Formula  Symmetry  Case  Functional  Remark  Result  observed
A15 Cr3Ge  -  vanadium replacing Cr, 4.17% V-doped  r2SCAN+rVV10  -  N(E) within ~0.4 eV of E_F 0.698 states/eV per atom  -
Cd3SSeTe  Cm, No. 8  -  Stillinger-Weber (force field)  -  atomic volume 28.6 Å³/atom  -
InGa2AlO6  Cm  -  DFT-PBEsol  -  harmonic average of the effective mass of holes over crystal directions 2.842 m_e; highest Γ-point phonon frequency of the simulation cell 728.1 cm-1  -
ordered GaP0.4As0.6  R3m, No. 160  (11-20) facet, 6.0 Å slab  DFT (LDA)  -  IP 5.28 eV  -
LiNbO3  C2/c, No. 15  (001) facet, 19.6 Å slab  DFT-PBEsol  -  electron affinity (EA) 3.47 eV  LiNbO3 (R3c): electron affinity 1.5 eV
Nb2W2S5Se3  P3m1, No. 156  P_S defect (site 1 of 5), 1 of 15 replaced  PET-MAD-S 1.6 (machine-learned potential)  doubtful: it includes the strain energy of another functional's geometry  ΔE_sub 1.68 eV  -
Co4AlFe3  Im-3m, No. 229  -  DFT (LDA)  -  total magnetic moment per atom 1.64 Bohr magnetons per atom  -
SiGe2N4  I-42d  -  WC  doubtful: it includes the strain energy of another functional's geometry  energy of mixing ΔE_mix (reference states: Si3N4 and Ge3N4, both in space group I-43d) -4.462 meV/atom  -